First-principles data

With r2SCAN+rVV10, we obtain for Tl2PbHgO2 in P21/m an electrons per atom (filled shells, Tl 6s) of 1.6, a band centre from the valence band top (filled shells, Tl 6s) of -4.63 eV, an electrons per atom (filled shells, Tl 6p) of 1.1, a band centre from the valence band top (filled shells, Tl 6p) of -3.32 eV, an electrons per atom (filled shells, Pb 6s) of 1.7 and a band centre from the valence band top (filled shells, Pb 6s) of -6.45 eV.

Calculations on CaAg$_{10}$Al$_2$ in Fmmm, #69 with r2SCAN yield an electrons per atom (filled shells, Ag 4d) of 9.8, a band centre from the Fermi level (filled shells, Ag 4d) of -5.06 eV, an electrons per atom (filled shells, Al 3p) of 2.8 and a band centre from the Fermi level (filled shells, Al 3p) of -3.59 eV.

With r2SCAN, we obtain for GdMg2 in Fd-3m an electrons per atom (filled shells, Gd 5d) of 2.6, a band centre from the Fermi level (filled shells, Gd 5d) of -0.98 eV, an electrons per atom (filled shells, Gd 4f) of 7.0 and a band centre from the Fermi level (filled shells, Gd 4f) of -5.64 eV.

Calculations on BiInS$_2$ in R$\bar{3}$m, #166 with r2SCAN+rVV10 yield an electrons per atom (filled shells, S 3p) of 4.6 and a band centre from the Fermi level (filled shells, S 3p) of -3.70 eV.

Calculations on Ba$_4$Bi$_3$O$_{10}$ in I4/mmm, #139 with r2SCAN yield an electrons per atom (filled shells, O 2p) of 5.1 and a band centre from the Fermi level (filled shells, O 2p) of -3.34 eV.

Calculations on LaNiZn$_2$ in Cmcm, #63 with r2SCAN yield an electrons per atom (filled shells, Zn 3d) of 9.9 and a band centre from the Fermi level (filled shells, Zn 3d) of -7.27 eV.

Calculations on ZrCuGeP in P4/nmm, #129 with r2SCAN yield an electrons per atom (filled shells, Ge 4p) of 2.8, a band centre from the Fermi level (filled shells, Ge 4p) of -3.97 eV, an electrons per atom (filled shells, P 3p) of 4.0 and a band centre from the Fermi level (filled shells, P 3p) of -4.58 eV.

Calculations on InSiSe in R$\bar{3}$m, #166 with r2SCAN+rVV10 yield an electrons per atom (filled shells, In 5s) of 1.1, a band centre from the valence band top (filled shells, In 5s) of -6.07 eV, an electrons per atom (filled shells, In 5p) of 1.6, an electrons per atom (filled shells, Si 3p) of 2.8, a band centre from the valence band top (filled shells, Si 3p) of -3.53 eV and an electrons per atom (filled shells, Se 4p) of 4.5.

With r2SCAN+U, we obtain for Tl$_3$VF$_6$ in R$\bar{3}$m, #166 an electrons per atom (filled shells, Tl 6s) of 1.8, a band centre from the valence band top (filled shells, Tl 6s) of -3.86 eV, an electrons per atom (filled shells, Tl 6p) of 0.4, a band centre from the valence band top (filled shells, Tl 6p) of -4.81 eV, an electrons per atom (filled shells, V 3d) of 2.9 and a band centre from the valence band top (filled shells, V 3d) of -2.28 eV.

Calculations on C6H8Mn3O10P2 in P21/c with r2SCAN+rVV10 yield an electrons per atom (filled shells, Mn 3d) of 5.2, a band centre from the valence band top (filled shells, Mn 3d) of -2.23 eV, an electrons per atom (filled shells, H 1s) of 0.6, a band centre from the valence band top (filled shells, H 1s) of -6.16 eV, an electrons per atom (filled shells, C 2p) of 2.6 and a band centre from the valence band top (filled shells, C 2p) of -6.40 eV.

With r2SCAN, we obtain for Ba2NiAgZn6 in Fm-3m an electrons per atom (filled shells, Zn 3d) of 10 and a band centre from the Fermi level (filled shells, Zn 3d) of -7.46 eV.

With r2SCAN, we obtain for CaAg$_7$Zn$_5$ in Imm2, #44 an electrons per atom (filled shells, Ag 4d) of 9.9, a band centre from the Fermi level (filled shells, Ag 4d) of -5.10 eV, an electrons per atom (filled shells, Zn 3d) of 10 and a band centre from the Fermi level (filled shells, Zn 3d) of -7.72 eV.

Calculations on V$_3$P$_2$ in P4/m, #83 with r2SCAN yield an electrons per atom (filled shells, V 3d) of 4.1, a band centre from the Fermi level (filled shells, V 3d) of -2.17 eV, an electrons per atom (filled shells, P 3p) of 3.7 and a band centre from the Fermi level (filled shells, P 3p) of -4.53 eV.

With r2SCAN, we obtain for Nb$_2$V$_3$B$_6$ in Cmmm, #65 an electrons per atom (filled shells, Nb 4d) of 4.2, a band centre from the Fermi level (filled shells, Nb 4d) of -3.33 eV, an electrons per atom (filled shells, V 3d) of 3.9, a band centre from the Fermi level (filled shells, V 3d) of -2.67 eV, an electrons per atom (filled shells, B 2p) of 2.6 and a band centre from the Fermi level (filled shells, B 2p) of -5.03 eV.

With r2SCAN, we obtain for L12 PdAu3 in Pm-3m an electrons per atom (filled shells, Pd 4d) of 9.5, a band centre from the Fermi level (filled shells, Pd 4d) of -2.01 eV, an electrons per atom (filled shells, Au 5d) of 9.7 and a band centre from the Fermi level (filled shells, Au 5d) of -4.09 eV.

Calculations on CsMgBiPo$_3$ in P2$_1$/m, #11 with r2SCAN+rVV10 yield an electrons per atom (filled shells, Po 6p) of 4.8 and a band centre from the valence band top (filled shells, Po 6p) of -1.47 eV.